Calculated properties

1. LaScAgGa, slab cut parallel to the (110) plane, ca. 13 Å thick: MS-PBEl WF 3.02 eV
2. LaZnAl (C2/m), neutral Zn-on-Al antisite, 24-atom cell, from the pure elements: TM (remark: doubtful: it includes the strain energy of another functional's geometry) energy of formation 0.25 eV
3. Gd5Se2O10Br3 (C2/m, #12): GGA-PBEsol maximum site-projected spin moment 6.866 μB
4. Ba3Au, slab cut parallel to the (11-20) plane, ca. 14 Å thick: HSE06 electronic density of states near the Fermi level (within about 0.2 eV) 1.055 states/eV per atom
5. Zr2TiC (P-6m2): GGA-PBEsol (remark: doubtful: the average over energy may be far from the value at the Fermi level itself, and can even change the other way) electronic density of states near the Fermi level (within about 0.4 eV) 0.840 states/eV per atom
6. MnNi3Ga2 (P-3m1, #164): r²SCAN electronic density of states near the Fermi level (within about 0.2 eV) 0.588 states/eV per atom, spin polarization ratio near the Fermi energy -29.29 %, maximum site-projected spin moment 3.804 μB
7. ordered Cs0.75Rb0.25Br (I4/mmm, #139), neutral O at an interstitial site, 32-atom host supercell, chemical potentials taken from the elemental phases: TM (remark: doubtful: it includes the strain energy of another functional's geometry) energy of formation 0.93 eV
8. CaBiBS4 (C2/m), sheet, 1 layer: rVV10 electron effective mass 0.39 mₑ
9. InAuZrTe3 (Cmcm, #63), (010) face, d_slab = 7.5 Å: SG4 electronic density of states near the Fermi level (within about 0.2 eV) 0.131 states/eV per atom
10. AuCuSeS3 (P21/m, #11), (001) face, d_slab = 15.3 Å: HSE03+SOC E_vac − E_VBM 5.52 eV
11. Ag3Al (P-6m2): r²SCAN+SOC ΔHf -0.04 eV atom⁻¹
12. Au4In5Sn3 (I-42m, #121): MACE-MPA-0 (machine-learned potential) bulk modulus B 59 GPa
13. vanadium (Pm-3n, #223): HSE06 electronic density of states near the Fermi level (within about 0.2 eV) 0.516 states/eV per atom
14. Sc4RuCo (I422, #97), neutral Co vacancy, 24-atom supercell: HSE06 electronic density of states near the Fermi level (within about 0.4 eV) 0.770 states/eV per atom
15. TaPt5 (Cmmm), (100) surface, 9.8 Å film: GGA-PBEsol surface energy σ 2.54 J m-2
16. Cr3W4CN6 (P3m1, #156): r²SCAN elastic stiffness constant C33 830.0 GPa, elastic stiffness constant C44 142.1 GPa, ν (Hill average) 0.270